| crystal | system | functional | change in the cation's energy on relaxing from the neutral's geometry [eV] |
|---|---|---|---|
| gaseous SbMe2(tBu) | name: (tert-butyl)dimethylantimony | ωB97M-V//ωB97X-D3(BJ) | -0.47 |